Simulation summary

[HSE06, of the electrons alone, at long wavelengths] orthorhombic TaO(PO₄) (tantalum oxyphosphate) (space group Pnma): birefringence = 0.069, refractive index n = 1.782
[Boltzmann equation in r2SCAN+rVV10, with Hg's mass set to 112.4] cubic ordered Hg₀.₇₅Cd₀.₂₅Te (space group P4̄3m), temperature: 300, mass of: Hg, mass: 112.4: mean relative phonon linewidth at 300 K (BTE, r2SCAN, one element's mass changed) = 8.55 %
[r2SCAN+rVV10] SrSn3S4 (space group Pm): density = 4.77 g/cm3, energy relative to competing phases = 32 meV atom⁻¹, cohesive energy of the solid = 4.07 eV/atom
[GGA-PBEsol] orthorhombic FeB₂ (iron diboride) (space group Pnma), (1 1 0)-oriented surface, NM calculation: specific surface energy = 3.24 J m-2